{"compound": "Ti2NbRu4Al", "space_group": "No. 166", "system": "(11-20) plane strained biaxially by +1.6%, remaining dimensions unchanged", "method": "DFT (PBE)", "average nearest-neighbor distance ⟨dNN⟩ [Å]": 2.666, "distance from niobium to the closest atom in its first coordination shell [Å]": 2.683, "maximum first-shell bond length around niobium [Å]": 2.709}
{"compound": "YGa2N3", "space_group": "No. 156", "system": "lattice parameters set to InGa2N3 values", "method": "DFT (PBE)", "average nearest-neighbor distance ⟨dNN⟩ [Å]": 1.997, "⟨dNN⟩ (Y site, 4-fold coordination) [Å]": 2.168}
{"compound": "Ta3SbO10", "space_group": "Pm", "system": "+1.6% uniaxial strain along [100], other dimensions held", "method": "DFT (PBEsol)", "average nearest-neighbor distance ⟨dNN⟩ [Å]": 1.880, "distance from oxygen to the closest atom in its first coordination shell [Å]": 1.823, "maximum first-shell bond length around oxygen [Å]": 2.039}
{"compound": "Ir3VO8", "space_group": "No. 65", "system": "lattice parameters set to Nb3VO8 values", "method": "DFT (PBE)", "average nearest-neighbor distance ⟨dNN⟩ [Å]": 1.993, "⟨dNN⟩ (Ir site, 6-fold coordination) [Å]": 2.050}
{"compound": "Sb2Te3", "system": "sheet, in-plane strain: -1%, biaxial", "method": "DFT (LDA)", "average nearest-neighbor distance ⟨dNN⟩ [Å]": 2.989, "thickness t measured between outermost atomic centres [Å]": 7.395, "distance from tellurium to the closest atom in its first coordination shell [Å]": 2.957, "maximum first-shell bond length around tellurium [Å]": 3.116}
{"compound": "AuZr2", "space_group": "No. 139", "system": "lattice parameters set to CuZr2 values", "method": "DFT (PBE)", "average nearest-neighbor distance ⟨dNN⟩ [Å]": 2.908, "⟨dNN⟩ (Au site, 12-fold coordination) [Å]": 3.017}
{"compound": "Ni2H", "space_group": "R-3m", "system": "+1% uniaxial strain along [0001], other dimensions held", "method": "DFT (PBE)", "average nearest-neighbor distance ⟨dNN⟩ [Å]": 1.838, "distance from hydrogen to the closest atom in its first coordination shell [Å]": 1.838, "maximum first-shell bond length around hydrogen [Å]": 1.838}
{"compound": "GeBi2Te4", "system": "sheet, in-plane strain: -1.6%, biaxial", "method": "DFT (PBEsol)", "average nearest-neighbor distance ⟨dNN⟩ [Å]": 2.986, "thickness t measured between outermost atomic centres [Å]": 11.28, "distance from bismuth to the closest atom in its first coordination shell [Å]": 3.014, "maximum first-shell bond length around bismuth [Å]": 3.212}
{"compound": "Ni6BSi2", "space_group": "No. 189", "system": "+2.25% [1-100]/[11-20] shear strain", "method": "DFT (PBE)", "average nearest-neighbor distance ⟨dNN⟩ [Å]": 2.225, "distance from nickel to the closest atom in its first coordination shell [Å]": 2.070, "maximum first-shell bond length around nickel [Å]": 2.861}
{"compound": "NiSiN2", "space_group": "No. 156", "system": "+4.5% [11-20]/[0001] shear strain", "method": "DFT (PBEsol)", "average nearest-neighbor distance ⟨dNN⟩ [Å]": 1.777, "distance from silicon to the closest atom in its first coordination shell [Å]": 1.734, "maximum first-shell bond length around silicon [Å]": 1.788}
{"compound": "Hf2ZrNbN4", "space_group": "No. 65", "system": "uniaxial [001] strain of -4.5%, laterally clamped", "method": "DFT (r2SCAN)", "average nearest-neighbor distance ⟨dNN⟩ [Å]": 2.204, "distance from nitrogen to the closest atom in its first coordination shell [Å]": 2.202, "maximum first-shell bond length around nitrogen [Å]": 2.261}
{"compound": "K4PbCTe", "space_group": "No. 160", "system": "lattice parameters set to K4PbCSe values", "method": "PBE+D3(BJ)", "average nearest-neighbor distance ⟨dNN⟩ [Å]": 2.894, "⟨dNN⟩ (Te site, 7-fold coordination) [Å]": 3.364}
{"compound": "MgZn4S5", "space_group": "R3m", "system": "on the lattice of CdZn4S5", "method": "DFT (PBEsol)", "average nearest-neighbor distance ⟨dNN⟩ [Å]": 2.347, "⟨dNN⟩ (Mg site, 4-fold coordination) [Å]": 2.421}
{"compound": "WSSe", "system": "sheet, in-plane strain: -0.8%, biaxial", "method": "DFT (r2SCAN)", "average nearest-neighbor distance ⟨dNN⟩ [Å]": 2.449, "thickness t measured between outermost atomic centres [Å]": 3.241, "distance from tungsten to the closest atom in its first coordination shell [Å]": 2.412, "maximum first-shell bond length around tungsten [Å]": 2.524}
{"compound": "KMoAl2F6", "space_group": "No. 225", "system": "lattice parameters set to KMoTl2F6 values", "method": "DFT (PBE)", "average nearest-neighbor distance ⟨dNN⟩ [Å]": 2.350, "⟨dNN⟩ (Al site, 12-fold coordination) [Å]": 3.261}
{"compound": "wurtzite CdS", "system": "+2.25% [11-20]/[0001] shear strain", "method": "DFT (PBE)", "average nearest-neighbor distance ⟨dNN⟩ [Å]": 2.566, "distance from cadmium to the closest atom in its first coordination shell [Å]": 2.566, "maximum first-shell bond length around cadmium [Å]": 2.574}
{"compound": "ZrS3", "space_group": "No. 11", "system": "lattice parameters set to TiS3 values", "method": "PBE+D3(BJ)", "average nearest-neighbor distance ⟨dNN⟩ [Å]": 2.315, "⟨dNN⟩ (Zr site, 8-fold coordination) [Å]": 2.562}
{"compound": "Ti2W2VN5", "space_group": "I4mm", "system": "on the lattice of Ti2Nb2VN5", "method": "DFT (PBEsol)", "average nearest-neighbor distance ⟨dNN⟩ [Å]": 2.089, "⟨dNN⟩ (W site, 6-fold coordination) [Å]": 2.147}
{"compound": "MgZnO2", "space_group": "No. 123", "system": "uniaxial [100] strain of +2%, laterally clamped", "method": "DFT (LDA)", "average nearest-neighbor distance ⟨dNN⟩ [Å]": 2.095, "distance from magnesium to the closest atom in its first coordination shell [Å]": 2.095, "maximum first-shell bond length around magnesium [Å]": 2.121}
{"compound": "Cr3Pb", "space_group": "No. 223", "system": "lattice parameters set to Cr3Ga values", "method": "DFT (PBEsol)", "average nearest-neighbor distance ⟨dNN⟩ [Å]": 2.334, "⟨dNN⟩ (Pb site, 12-fold coordination) [Å]": 2.535}
{"compound": "Hg6Sb3As", "space_group": "No. 166", "system": "lattice parameters set to Cd6Sb3As values", "method": "DFT (r2SCAN)", "average nearest-neighbor distance ⟨dNN⟩ [Å]": 2.808, "⟨dNN⟩ (Hg site, 8-fold coordination) [Å]": 3.118}
{"compound": "Cs2Ge2Cl3Br3", "space_group": "No. 8", "system": "(001) plane strained biaxially by +2.4%, remaining dimensions unchanged", "method": "DFT (LDA)", "average nearest-neighbor distance ⟨dNN⟩ [Å]": 2.750, "distance from cesium to the closest atom in its first coordination shell [Å]": 3.687, "maximum first-shell bond length around cesium [Å]": 3.889}
{"compound": "TiSn3S4Te4", "space_group": "No. 12", "system": "+1.8% [100]/[010] shear strain", "method": "DFT (r2SCAN)", "average nearest-neighbor distance ⟨dNN⟩ [Å]": 2.645, "distance from sulfur to the closest atom in its first coordination shell [Å]": 2.439, "maximum first-shell bond length around sulfur [Å]": 2.656}
{"compound": "LaTaO4", "space_group": "No. 13", "system": "+6.75% [001]/[010] shear strain", "method": "DFT (PBE)", "average nearest-neighbor distance ⟨dNN⟩ [Å]": 2.016, "distance from tantalum to the closest atom in its first coordination shell [Å]": 1.884, "maximum first-shell bond length around tantalum [Å]": 2.287}
{"compound": "La4FeRu3Si4", "space_group": "I-42m", "system": "on the lattice of La4Mn3FeSi4", "method": "DFT (PBEsol)", "average nearest-neighbor distance ⟨dNN⟩ [Å]": 2.572, "⟨dNN⟩ (Ru site, 4-fold coordination) [Å]": 2.377}
{"compound": "MgZn4O5", "space_group": "No. 119", "system": "(100) plane strained biaxially by -4.5%, remaining dimensions unchanged", "method": "DFT (PBE)", "average nearest-neighbor distance ⟨dNN⟩ [Å]": 1.938, "distance from zinc to the closest atom in its first coordination shell [Å]": 1.944, "maximum first-shell bond length around zinc [Å]": 1.952}
{"compound": "SnSiGe2", "space_group": "P-4m2", "system": "+3.6% uniaxial strain along [001], other dimensions held", "method": "DFT (PBE)", "average nearest-neighbor distance ⟨dNN⟩ [Å]": 2.564, "distance from tin to the closest atom in its first coordination shell [Å]": 2.670, "maximum first-shell bond length around tin [Å]": 2.684}
{"compound": "MgS", "space_group": "No. 225", "system": "lattice parameters set to MgSe values", "method": "DFT (PBEsol)", "average nearest-neighbor distance ⟨dNN⟩ [Å]": 2.725, "⟨dNN⟩ (S site, 6-fold coordination) [Å]": 2.725}
{"compound": "GeY2Sb2Te7", "space_group": "No. 156", "system": "(0001) plane strained biaxially by +3%, remaining dimensions unchanged", "method": "rev-vdW-DF2", "average nearest-neighbor distance ⟨dNN⟩ [Å]": 3.046, "distance from yttrium to the closest atom in its first coordination shell [Å]": 3.025, "maximum first-shell bond length around yttrium [Å]": 3.199}
{"compound": "RhCu3", "space_group": "Cmme", "system": "on the lattice of CoCu3", "method": "DFT (PBEsol)", "average nearest-neighbor distance ⟨dNN⟩ [Å]": 2.397, "⟨dNN⟩ (Rh site, 14-fold coordination) [Å]": 2.673}
{"compound": "LiGaHf2O6", "space_group": "No. 123", "system": "lattice parameters set to LiGaTi2O6 values", "method": "DFT (PBE)", "average nearest-neighbor distance ⟨dNN⟩ [Å]": 2.069, "⟨dNN⟩ (Hf site, 6-fold coordination) [Å]": 1.944}
{"compound": "Pt4S4Te3Se", "system": "sheet", "method": "DFT (LDA)", "average nearest-neighbor distance ⟨dNN⟩ [Å]": 2.465, "thickness t measured between outermost atomic centres [Å]": 2.647, "length of lattice vector a [Å]": 7.371, "Pt-site bond distance averaged over the first neighbor shell [Å]": 2.477}